Simulation summary

According to rSCAN, ordered AlSi$_{0.5}$Ge$_{0.5}$O$_{3}$ (P31m) has a theoretical bandgap of 5.13 eV.
At the HSE03 level, the Hf$_{3}$Zr$_{6}$N (110) surface (Cmc2$_{1}$) (film 8.3 angstroms in thickness) shows a theoretical bandgap of 0.00 eV.
At the hybrid DFT (HSE06) level, the PtSbAs (001) surface (P2$_{1}$/c) (film 6.3 angstroms in thickness) shows a theoretical bandgap of 0.00 eV.
According to DFT-PBEsol, the Ti$_{2}$Rh (001) surface (I4/mmm) (film 14.5 angstroms in thickness) has a theoretical bandgap of 0.00 eV. Experimentally, bulk Ti2Rh (phase not stated) has a band gap of 0 eV (a metal, no gap).
According to r2SCAN+SOC, Hf$_{3}$Ti$_{2}$In$_{3}$ (P6$_{3}$/mcm) has a theoretical bandgap of 0.00 eV.
According to HSEsol, ordered Hf$_{2.5}$Zr$_{0.5}$CP (Amm2) has a theoretical bandgap of 0.00 eV.
At the HSE03 level, ordered CaMg$_{5}$Al$_{1.5}$Ga$_{0.5}$ (C2) shows a theoretical bandgap of 0.00 eV.
According to hybrid DFT (HSE06), the AgBi$_{2}$Se$_{3}$Cl (010) surface (P2$_{1}$/m) (film 10.2 angstroms in thickness) has a theoretical bandgap of 1.72 eV.